## SrHF (P4/nmm)
r²SCAN results
shear modulus: 25 GPa
Young's modulus: 64 GPa

## antiperovskite Mg₃SbN
GGA-PBE results
shear modulus: 60 GPa
Young's modulus: 143 GPa

## K₂Ba₂W₃O₁₂ (P1, #1)
r²SCAN results
shear modulus: 13.7 GPa
Young's modulus: 35 GPa

## HgIBr (Cmc2₁, #36)
r²SCAN+rVV10 results
shear modulus: 5 GPa
Young's modulus: 14 GPa

## BCl3 (P63/m)
r²SCAN+rVV10 results
shear modulus: 5 GPa
Young's modulus: 13 GPa

## CdSO3 (P21/c)
r²SCAN results
shear modulus: 18.6 GPa
Young's modulus: 49 GPa

## Ni₆Sn₂Si (P-62m, #189)
r²SCAN results
shear modulus: 45.8 GPa
Young's modulus: 125 GPa

## HgCd(SCN)₄ (I-4, #82)
r²SCAN results
shear modulus: 5 GPa
Young's modulus: 12 GPa

## GdRuGa₃ (Pm-3m, #221)
r²SCAN results
shear modulus: 65 GPa
Young's modulus: 165 GPa

## Li₁₇Sn₂Ge (R-3m, #166)
r²SCAN results
shear modulus: 13 GPa
Young's modulus: 33 GPa

## Lu₂Se₃ (Pnma, #62)
r²SCAN results
shear modulus: 39 GPa
Young's modulus: 100 GPa

## TmCr(BO3)2 (R-3)
GGA-PBE results
shear modulus: 78 GPa
Young's modulus: 202 GPa

## LiIr₃ (P6₃/mmc, #194)
r²SCAN results
shear modulus: 117 GPa
Young's modulus: 296 GPa

## Ce₂AuN₂Br (P2₁/m, #11)
r²SCAN results
shear modulus: 36 GPa
Young's modulus: 93 GPa

## ScNiAs (F-43m, #216)
r²SCAN results
shear modulus: 76 GPa
Young's modulus: 189 GPa

## Pr5Fe2B6 (R-3m)
GGA-PBE results
shear modulus: 58 GPa
Young's modulus: 140 GPa

## LiBC (P6₃/mmc, #194)
r²SCAN+rVV10 results
shear modulus: 141.5 GPa
Young's modulus: 328 GPa

## EuHfN₂ (R-3m, #166)
r²SCAN results
shear modulus: 133 GPa
Young's modulus: 321 GPa

## Ac₂AgIn (Fm-3m, #225)
r²SCAN results
shear modulus: 18 GPa
Young's modulus: 48 GPa

## RbCuBrCl₂ (I4/mcm, #140)
r²SCAN+rVV10 results
shear modulus: 12 GPa
Young's modulus: 31 GPa

## antifluorite Na₂S (Fm-3m, #225)
r²SCAN results
shear modulus: 20 GPa
Young's modulus: 49 GPa

## Tb₂TiB₆ (P6/mmm, #191)
GGA-PBE results
shear modulus: 177 GPa
Young's modulus: 403 GPa

## marcasite-type RuP₂
r²SCAN results
shear modulus: 152.5 GPa
Young's modulus: 365 GPa

## La₃SiCl₃ (Pm-3m, #221), no spin
r²SCAN results
shear modulus: 29.8 GPa
Young's modulus: 75.3 GPa

## K₂PtF₆ (P-3m1, #164)
r²SCAN+rVV10 results
shear modulus: 20 GPa
Young's modulus: 51 GPa

## DyRuB2 (Pnma)
GGA-PBE results
shear modulus: 109 GPa
Young's modulus: 274 GPa

## AgZnVO₄ (Pc, #7)
r²SCAN results
shear modulus: 14 GPa
Young's modulus: 39 GPa

## GdPd₈Bi (P4/m, #83)
r²SCAN results
shear modulus: 35 GPa
Young's modulus: 97 GPa

## Ni₂GaSi₃ (P-4m2, #115)
r²SCAN results
shear modulus: 75 GPa
Young's modulus: 194 GPa

## hexagonal Laves phase YOs₂
r²SCAN results
shear modulus: 50 GPa
Young's modulus: 138 GPa

## NbKrBr₅ (P-1, #2), no spin
r²SCAN+rVV10 results
shear modulus: 5 GPa
Young's modulus: 13 GPa

## ScNi₂B₂C (I4/mmm, #139)
r²SCAN results
shear modulus: 77 GPa
Young's modulus: 207 GPa